DFT results

the reaction cyclo[CH(O)CHCHCHCHCH]* → cyclo[CCH(O)CHCHCHCH]* + H* on Mo(111)
functional: RPBE//rev-vdW-DF2
forward activation barrier from the adsorbed reactant: 0.80 eV

CH₃C(C)CH₂(a) → CH₃C(C)CH(a) + H(a) on the Ru(101̄5) facet
functional: RPBE//rev-vdW-DF2
forward activation barrier from the adsorbed reactant: 0.27 eV

dissociation of adsorbed CH₂N into adsorbed HCN and H on Si/Ti-terminated C54 TiSi₂(131) (a < b < c setting)
functional: rev-vdW-DF2
remark: this method missed its lab check
forward activation barrier from the adsorbed reactant: 1.16 eV

cyclo[CH(SiH₂)CHCHCHCH]_ads → Cp_ads + SiH₂_ads on the Si-terminated (011) facet of RhSi (MnP prototype, cell axes b < a < c)
functional: rev-vdW-DF2
remark: this method missed its lab check
forward activation barrier from the adsorbed reactant: 0.75 eV

the reaction CH2CHCCHCHCHC* → CHCHCCHCHCHC* + H* on Rh(111)
functional: RPBE//rev-vdW-DF2
forward activation barrier from the adsorbed reactant: 0.54 eV

dissociation of adsorbed TaBr₂ into TaBr* and Br* on Al-terminated Al₃Ta(110)
functional: rev-vdW-DF2
remark: this method missed its lab check
forward activation barrier from the adsorbed reactant: 0.65 eV

the reaction CH2CCH2* → CH2CCH* + H* on Ir(111)
functional: rev-vdW-DF2
remark: this method missed its lab check
forward activation barrier from the adsorbed reactant: 0.41 eV
ETS − E(gas-phase reactant): -2.25 eV

decomposition step of surface-bound cyclic CH(CH₂CH₃)CH₂CH₂CH₂CH₂ to cyclic C(CH₂CH₃)CH₂CH₂CH₂CH₂ plus adsorbed H on Ni(111)
functional: optB88-vdW//rev-vdW-DF2
remark: the same calculation in rev-vdW-DF2 missed its lab check
forward activation barrier from the adsorbed reactant: 1.11 eV
ETS − E(gas-phase reactant): 0.23 eV

*SiF₄ → *SiF₃ + *F on the Ni/Si-terminated NiSi(111) facet
functional: r²SCAN+rVV10//rev-vdW-DF2
remark: the same calculation in rev-vdW-DF2 missed its lab check
forward activation barrier from the adsorbed reactant: 0.81 eV
ETS − E(gas-phase reactant): 0.54 eV

AlH(N(CH₃)₃)* → AlH* + N(CH₃)₃* on Al/Ni-terminated NiAl(110)
functional: RPBE//rev-vdW-DF2
forward activation barrier from the adsorbed reactant: 0.49 eV

elementary step MoF₃* → MoF₂* + F* on β-Mo₂N(001) (Mo/N termination)
functional: optB88-vdW//rev-vdW-DF2
remark: the same calculation in rev-vdW-DF2 missed its lab check
forward activation barrier from the adsorbed reactant: 0.40 eV

elementary step *HI → *H + *I on W(110)
functional: optB88-vdW//rev-vdW-DF2
remark: the same calculation in rev-vdW-DF2 missed its lab check; the saddle is mainly another motion than the bond's breaking
forward activation barrier from the adsorbed reactant: 0.03 eV
ETS − E(gas-phase reactant): -0.77 eV

dissociation of adsorbed CH₂C(CH)C(CH₂)CH₂ into CH₂C(C)C(CH₂)CH₂* and H* on Al-terminated RuAl(100)
functional: RPBE//rev-vdW-DF2
forward activation barrier from the adsorbed reactant: 1.63 eV